Y6PoO12 [R-3] by r²SCAN -> energy above hull 0.0 meV/atom, cohesive energy 6.50 eV/atom, density 5.86 g/cm³, formation energy with spin-orbit coupling -3.255 eV/atom
Ca₂NpIr₃ [R-3m] by r²SCAN -> plasma frequency 3.01 eV, rms Fermi velocity 2.98 ×10⁵ m/s, resistivity times mean free path 18.7 ×10⁻¹⁶ Ω m², lowest plasma frequency 2.76 eV, highest plasma frequency 3.45 eV, resistivity times mean free path along best axis 14.3 ×10⁻¹⁶ Ω m²